Simulation summary

crystal  symmetry  case  functional  ΔEf [eV]
HfZrS2Te2  -  V_S[0] in a sheet, 36-atom cell, from the pure elements  r²SCAN  3.33
CaB12Sn  Fm-3m, #225  V_Ca[0], 56-atom cell, from the pure elements  r²SCAN  5.36